titanium diselenide (Pa-3) by r2SCAN+D3(BJ) → density 5.528 g cm⁻³, ⟨dNN⟩ 2.576 Å, unit-cell parameter a 6.277 Å, min. NN distance for Ti 2.576 Å [experiment: TiSe2 (hexagonal, P-3m1): density = 5.26 g/cm³]
Ti10B5CSi4 (Pm), under uniaxial strain of +1% in the [100] direction, other dimensions fixed by hybrid DFT (HSE06) → calculated VBM–CBM gap 0.00 eV
Al2TiO5 (Pnnm), at 20 GPa by DFT-PBEsol → CBM effective mass 1.84 m0
SrFe2O4 (Imma) by DFT-PBEsol → calculated VBM–CBM gap 0.00 eV
V3Cr3Sb2 (R32), under 5 GPa pressure by DFT-PBEsol → volume 13.5 Å³/atom
ordered FrNa0.5Li0.5Se (P-4m2) by hybrid DFT (HSE06) → calculated VBM–CBM gap 2.67 eV
ZrFeCoSi (P4222), on the lattice of TiFeCoSi by DFT-PBEsol → density of states within about 0.4 eV of the Fermi energy 0.753 states/eV per atom
Zn2SbV3O8 (R-3m) by PET-OMat-S (machine-learned potential) (remark: not the ground state) → elastic modulus C44 60.95 GPa, ν_VRH 0.319, aggregate compressional wave velocity VP 6.427 km/s, S-wave velocity of the polycrystalline material 3.314 km/s, Debye temperature from elastic constants 481.1 K
Sr2HgPAs (Cmc2_1) by DFT (r2SCAN) → arithmetic mean of the Voigt and Reuss shear moduli 27.67 GPa, VRH Young's modulus 69.21 GPa, ν_VRH 0.251, aggregate compressional wave velocity VP 3.818 km/s, S-wave velocity of the polycrystalline material 2.202 km/s
cerium fluorosulfide (P6_3/mmc) by DFT (r2SCAN) → density of states within about 0.2 eV of the Fermi energy 1.793 states/eV per atom, spin polarisation of the electronic states near the Fermi level 99.99 %, highest spin moment of any atom 0.962 Bohr magnetons
Sn2Zn3Se2Te3 (C2/m) by hybrid DFT (HSE06) → calculated VBM–CBM gap 0.00 eV
SrCdH4F8 (F222) by HSE06+BSE → ground-state direct-exciton binding energy 1.778 eV, photon energy of the first optically allowed exciton resonance 6.320 eV, RI at 589 nm (incl. excitons) 1.485